PtSnTaS$_{6}$ in P3m1, uniaxially strained by -3% along [1-100], zero transverse strain; rev-vdW-DF2; density of states within about 0.2 eV of the Fermi level 0.216 states/eV per atom; energy relative to the unstrained cell 9.471 meV/atom; uniaxial stress, positive in tension -4.952 GPa
Ba$_{3}$Si$_{6}$N$_{2}$O$_{12}$ in P-3, +1% uniaxial strain parallel to [1-100]; DFT-r2SCAN; mean transverse strain -0.262 %
NiPtCoW in Pmmm, under biaxial strain of +1.6% in the (001) plane; DFT-PBEsol; longest distance from W to its first shell of neighbours 2.678 Å; strain normal to the (001) plane -1.656 %
KLaCr2O6 in P4/mmm; PET-OMat-S (machine-learned potential); lowest optical phonon at the zone centre (negative if imaginary) 97.28 cm⁻¹